{"compound": "GaSb", "system": "(001)-plane biaxial strain: +3%", "method": "SevenNet-0 (machine-learned potential)", "lowest Γ-point phonon frequency excluding acoustic modes (imaginary reported as negative) [cm^-1]": 172.1}
{"compound": "LiLa₃In₄", "space_group": "I4mm, #107", "method": "SevenNet-0 (machine-learned potential)", "lowest Γ-point phonon frequency excluding acoustic modes (imaginary reported as negative) [cm^-1]": 34.37}
{"compound": "ordered Hf₀.₄Zr₀.₆S₂", "system": "2D sheet, in-plane strain: +1.2%, biaxial", "method": "PET-MAD-S 1.6 (machine-learned potential)", "lowest Γ-point phonon frequency excluding acoustic modes (imaginary reported as negative) [cm^-1]": 28.84}
{"compound": "CoAl₃", "space_group": "P4/mmm, #123", "system": "(001)-plane biaxial strain: +1.6%", "method": "LDA", "lowest Γ-point phonon frequency excluding acoustic modes (imaginary reported as negative) [cm^-1]": 98.89}
{"compound": "InBP₂", "space_group": "P-4m2, #115", "system": "(001)-plane biaxial strain: +3%", "method": "PBE+D4", "lowest Γ-point phonon frequency excluding acoustic modes (imaginary reported as negative) [cm^-1]": 114.5}
{"compound": "CaPd₅", "space_group": "P6/mmm, #191", "system": "(0001)-plane biaxial strain: +1.6%", "method": "SevenNet-0 (machine-learned potential)", "lowest Γ-point phonon frequency excluding acoustic modes (imaginary reported as negative) [cm^-1]": -38.62}
{"compound": "ordered Cd₀.₅Zn₀.₅Se", "space_group": "R-3m, #166", "method": "PBEsol", "lowest Γ-point phonon frequency excluding acoustic modes (imaginary reported as negative) [cm^-1]": -50.05}
{"compound": "AlScGa₆N₈", "space_group": "C2/m, #12", "method": "PET-OMat-S (machine-learned potential)", "lowest Γ-point phonon frequency excluding acoustic modes (imaginary reported as negative) [cm^-1]": 103.1}
{"compound": "Pb₂MgSeTe₂", "space_group": "P-3m1, #164", "method": "PBE", "lowest Γ-point phonon frequency excluding acoustic modes (imaginary reported as negative) [cm^-1]": 44.77}
{"compound": "GaBN₂", "space_group": "P-4m2, #115", "method": "AM05", "lowest Γ-point phonon frequency excluding acoustic modes (imaginary reported as negative) [cm^-1]": 338.9}
{"compound": "TiSiC2", "space_group": "P63mc", "method": "SevenNet-0 (machine-learned potential)", "lowest Γ-point phonon frequency excluding acoustic modes (imaginary reported as negative) [cm^-1]": 90.67}
{"compound": "SrMgB8", "space_group": "Pmn21", "method": "MACE-MPA-0 (machine-learned potential)", "lowest Γ-point phonon frequency excluding acoustic modes (imaginary reported as negative) [cm^-1]": 92.56}
{"compound": "ordered In₀.₆₂₅Ga₀.₃₇₅Te", "space_group": "C2, #5", "method": "PET-OMAD-S (machine-learned potential)", "lowest Γ-point phonon frequency excluding acoustic modes (imaginary reported as negative) [cm^-1]": 25.08}
{"compound": "AuIn3", "space_group": "P42/mnm", "method": "SevenNet-0 (machine-learned potential)", "lowest Γ-point phonon frequency excluding acoustic modes (imaginary reported as negative) [cm^-1]": -27.68}
{"compound": "Bi₂O₂Se", "space_group": "I4/mmm, #139", "method": "PBE", "lowest Γ-point phonon frequency excluding acoustic modes (imaginary reported as negative) [cm^-1]": 23.00}
{"compound": "MgZnTi₂O₆", "space_group": "C2/c, #15", "method": "SevenNet-l3i5 (machine-learned potential)", "lowest Γ-point phonon frequency excluding acoustic modes (imaginary reported as negative) [cm^-1]": 79.23}